Calculated properties

When interphase-boundary diffusion of H along coincidence-matched Mo(110)/Ti-terminated TiN(111) (14:13 surface unit cells, twist angle 0.8°, in-plane strain in TiN of 0.2% and -2.7%) is calculated with r2SCAN (remark: this method missed its lab check; an idealized interface), the H interstitial migration barrier along [-111] is 0.64 eV and the H interstitial migration barrier along [1-12] is 0.64 eV.
We ran rev-vdW-DF2//r2SCAN+rVV10 on the reaction Ga(NMe2)2* + F* → Ga vacancy + GaF(NMe2)2(g) at a top Ga atom (originally bonded to 6 F) on sixfold-coordinated site on GaF3(01-12) (2.01 nm² slab cell) (remark: not checked against measurements; a state may be metastable) and found that its ΔE_des of the etch product is 3.83 eV.
When gaseous InC12H32NOSi2, the monomer of In2(CH2SiMe3)4(dmae)2 (CH2SiMe3 has SMILES C[Si](C)(C)[CH2-]) (derived from the crystal (space group C2/c, 2 formula units per primitive cell)) is calculated with rev-vdW-DF2, the electric dipole moment is 4.78 D.
When the aqueous cleavage of the Si-O bond of Si(OSiH3)2F-OSiH3 (a cluster model of SiO2) by F⁻ (3 further explicit waters, etchant at 1 mol/L, associative path) is calculated with PBE0-D3(BJ)/SMD//B3LYP-D4 (remark: this method missed its lab check; no saddle was found, so a constrained structure stands in for it), the ΔG(isolated reactants → transition state 2) for cleavage of the Si–O bond at 25 °C is 75.7 kJ/mol.
We ran optB88-vdW//rev-vdW-DF2 on the reaction WH2Cp2(g) + 20 O3(g) → W(s) + 10 CO2(g) + 6 H2(g) + 20 O2(g) (remark: this method missed its lab check, putting depositions too far uphill) and found that its ZPE-uncorrected reaction energy (electronic energies only) is -68.40 eV, its Gibbs free energy change at 200 °C for gaseous reactants and products each at 1 bar is -78.70 eV, its Gibbs free energy change at 300 °C for gaseous reactants and products each at 1 bar is -80.74 eV and its Gibbs free energy change at 400 °C for gaseous reactants and products each at 1 bar is -82.75 eV.
When the gas-phase dissociative ionization e⁻ + AsMe2(OtBu) → AsMe2⁺ + OtBu + 2 e⁻ is calculated with ωB97M-V//ωB97X-D3(BJ) (remark: not checked against measurements), the thermochemical onset at 0 K is 10.88 eV.
We ran RPBE//rev-vdW-DF2 on the reaction CO* → C* + O* on Al/Cu-terminated η2-CuAl(001) (axes b < c < a) (remark: the surface itself rearranges) and found that its activation energy (Ea) relative to the adsorbed reactant state is 1.28 eV and its apparent activation barrier, referenced to the gas-phase reactant is 0.82 eV.
We ran LAK on r2SCAN geometries on an In atom (bonded to 5 O; 3.52 Å from the defect) at an O vacancy with one H 3.4 Å away (charge -1; as H on metal; the missing O was bonded to 4 Zn; the metals nearest to the vacant site are In at 1.8 Å, Zn at 1.9 Å, Zn at 1.9 Å, Zn at 2.7 Å and Zn at 3.1 Å) in amorphous ternary oxide containing indium and zinc in a mole ratio of 1 to 3 (remark: such values missed their lab check, which had only other elements; a learned potential made the glass; it may ionize in a larger cell; metals trap two of the electrons, and in HSE06 such forms are almost never as stable as charge +1; the sign means little, as η is near 1) and found that its ¹¹⁵In nuclear quadrupole coupling constant (C_Q) is 260 MHz.
We ran r2SCAN-D4//ωB97X-D3(BJ) on the gas-phase addition reaction of MoOCl3 with SiH2Cl2 giving Mo(SiH2ClO)Cl4 (remark: not checked against measurements) and found that its enthalpy change of the reaction at 298 K is -28.8 kJ/mol.
When an ordered monolayer of the phosphonic acid C7H9O3P (R-PO(OH)2 → RPO3H* + H*, R = benzyl, H* on a surface anion) on bare monoclinic ZrO2(-111) (2.25 molecules per nm², 1 per cell) is calculated with BEEF-vdW on rev-vdW-DF2 geometries (remark: not checked against measurements; protons moved, so the layer isn't quite the equation's product), the average reaction energy per adsorbate (uncoated surface and gas as reference, negative = favourable) is -3.09 eV.
We ran rev-vdW-DF2 on Hacac on Ir(100) (Hacac: acetylacetone (enol)) (remark: this method missed its lab check on binding energies) and found that its adsorption free energy in the harmonic approximation at 200 °C and 10 Pa is -0.71 eV, its adsorption free energy in the harmonic approximation at 300 °C and 10 Pa is -0.38 eV and its adsorption free energy in the harmonic approximation at 400 °C and 10 Pa is -0.06 eV.
We ran PBEsol on the band of the symmetric Co-Cl stretch of Cl bonded to three Co (mixed with the motion of the slab's own bonds; one mode per cell) at the reacting site after the step MoOCl4 → MoOCl3* + Cl* on bare cobalt (0001) substrate (0.8 nm² per periodic cell) (remark: not checked against measurements; the product may have lower forms) and found that its IR intensity per cell from the dynamic dipole normal to the surface is 1.8 km/mol.
We ran r2SCAN ΔSCF on HSE06 geometries on an Al atom (bonded to 3 O at 1.73 to 1.84 Å and 1 Al at 2.46 Å; 1.6 Å from the defect's centre; 7.2 Å into the amorphous Al2O3 from the other interface) at an O vacancy (charge 0; 6.7 Å into the amorphous Al2O3 from the interface) in a stack of Al2O3/Si(001) (remark: atoms' shifts narrowly missed their lab check; one small model of the interface; includes a wider rearrangement of the stack; the frozen core made Al's shifts 12% off in test molecules) and found that its EB(Al 2p, with defect) − EB(Al 2p, same atom without defect) is -1.40 eV.
When dissolved Cd in WC in P-6m2 (rich limits set by the pure elements or spontaneous vacancies, ignoring other compounds) is calculated with r2SCAN (remark: this method missed its lab check), the equilibrium Ea for W-vacancy-assisted diffusion from the ground-state site, W-rich is 9.80 eV and the C-rich equilibrium activation enthalpy of diffusion via V_W, with its most stable site as the zero of energy is 9.34 eV.
When the gas-phase ligand-exchange reaction HfF4 + Ga(CH3)3 → Hf(CH3)F3 + Ga(CH3)2F is calculated with ωB97X-D3(BJ), the Hf-C distance (new bond, first product) is 2.20 Å, the Mayer bond index for the Hf-C bond formed in the first product is 1.03, the charge on Hf in the first product from Hirshfeld population analysis is 0.97 e, the r(Ga–F) for the bond formed in the second product is 1.78 Å, the BO_Mayer(Ga–F) of the new bond in product 2 is 0.93 and the net charge on Ga in the second product from Hirshfeld population analysis is 0.59 e.
When Al on the B site (Al_{B}) in hexagonal BN (spin magnetic moments of 1 and 0 μB in charge states -1 and -2, respectively) is calculated with HSE06 (remark: one charge is never the lowest (negative U); such barriers missed their lab check, and real ones can be far lower), the classical electron-capture energy barrier from the crossing of the configuration-coordinate curves, initial charge -1 is 0.10 eV and the Marcus barrier for conduction-band electron capture by the -1 charge state is 0.10 eV.
When an O atom (bonded to 2 In, 1 Ga and 1 Zn; 2.94 Å from the defect) at an O vacancy (charge +2; the missing O was bonded to 2 In, 1 Ga and 1 Zn; nearest metals In at 2.1 Å, Ga at 2.4 Å, In at 2.7 Å, Zn at 2.7 Å and In at 3.5 Å) in amorphous phase of In-Ga-Zn-O with 2:1:1 cation stoichiometry is calculated with HSE06 on r2SCAN geometries (remark: such values missed their lab check; a learned potential made the glass), the nuclear quadrupole coupling constant C_Q of ¹⁷O is -1.26 MHz.
When a V_N–OH complex near the Si3N4/Si(001) interface (Si side of interface 1, d = 0.1 Å) is calculated with HISS (remark: one site in one model; the passivant doesn't stay bonded at the defect; not checked against measurements), the reaction energy for passivation exchanging atoms with gas-phase O2 and H2, Fermi level at mid-gap of Si, exothermic negative is -6.79 eV and the H2O passivation energy E_pass with 1/2 H2 evolved (EF = Ev + Eg/2 of Si, exothermic if negative) is -4.03 eV.
When the reaction MoCp2* → Mo(Cp)* + (Cp)* on Mo/Si-terminated tetragonal MoSi2(110) is calculated with harmonic transition-state theory on r2SCAN+rVV10//rev-vdW-DF2 (remark: the same calculation in rev-vdW-DF2 missed its lab check on barriers), the log10 of the rate constant of the forward reaction in s⁻¹ at 200 °C is 5.7, the log10 of the rate constant of the forward reaction in s⁻¹ at 300 °C is 7.1, the log10 of the rate constant of the forward reaction in s⁻¹ at 400 °C is 8.1 and the log10 of the backward rate constant in site⁻¹ s⁻¹ at 300 °C and unit coverages is 7.8.
We ran rev-vdW-DF2 on atomic N adsorbed on Ru(0001) precovered with 9.8 O per nm² (1.02 nm² cell) and found that its shortest N–Ru bond length between adsorbate and surface is 1.88 Å.
We ran r2SCAN on an O atom (bonded to 1 In and 3 Zn; 3.15 Å from the defect) at an O vacancy holding one H (charge +1; as H on metal; the missing O was bonded to 4 Zn; nearest metals Zn at 1.9 Å, Zn at 2.0 Å, Zn at 2.0 Å, Zn at 2.6 Å and In at 3.0 Å) in amorphous In-Zn oxide (In:Zn = 1:5) (remark: not checked against measurements; a learned potential made the glass; without the cell's charged background, about 0.2 eV higher per unit of positive charge; with the core hole its sign may differ) and found that its initial-state O 1s core-level binding energy shift relative to the O average in the defect-free film is 0.36 eV and its change in the atom's initial-state O 1s binding energy on introducing the defect is 0.12 eV.
When the reaction Si-CH3 + CH3OH → Si-OCH3 + CH4 of one molecule with one Si-CH3 bond in OSG (SiCOH) with one methyl group per three Si atoms (modeled as Si30C10O55H30) (for one 1.83 Å Si–C bond selected for low transition-state energy, attacked Si coordinated by 3 O and 1 C, leaving C by 3 H and 1 Si, at 108°, 112° and 113° to the breaking bond) is calculated with PBE0-D3(BJ) on r2SCAN+rVV10 geometries (remark: barely checked against measurements; the glass is a bond-switching model; probably about 0.2 eV too low, to judge by coupled cluster on molecules), the energy of the activated complex relative to the free gas and the bare glass is 1.49 eV and the activation energy relative to the molecule's lowest-energy state next to the bond is 1.96 eV.
We ran r2SCAN on HSE06 geometries on Ir on the Ti site (Ir_{Ti}) in rutile TiO2 (charge +2, spin 3/2, about D2h symmetry, nucleus: O with 3 Ti at 1.95 to 1.97 Å, 3.54 Å from the atom with the most spin, mean of 4 alike) (remark: in a test radical the isotropic part was over 25% off the all-electron value) and found that its isotropic ¹⁷O HFCC is -1.07 MHz and its ¹⁷O dipolar hyperfine coupling T (A∥ = a_iso + 2T) is 0.42 MHz.
We ran HSE06 on r2SCAN geometries on a Zn atom (bonded to 4 O; 2.34 Å from the defect) at two interstitial H from a split H2 (charge 0; as one H on metal and a hydroxyl; the metals nearest to either H are In at 1.8 Å, Zn at 2.3 Å, In at 2.6 Å, In at 2.8 Å and In at 3.2 Å) in amorphous ternary oxide containing indium and zinc in a mole ratio of 5 to 1 (remark: such values missed their lab check; a learned potential made the glass) and found that its electric quadrupole interaction constant C_Q(⁶⁷Zn) is 19.4 MHz.